Zr<sub>2</sub>Ir<sub>2</sub>GaAl in P-6m2
functional: HSE
calculated band gap: 0.00 eV

Mg<sub>2</sub>Cd<sub>3</sub>Hg<sub>3</sub>Se<sub>2</sub>Te<sub>6</sub> in P1
functional: BLYP
calculated smallest direct gap: 0.331 eV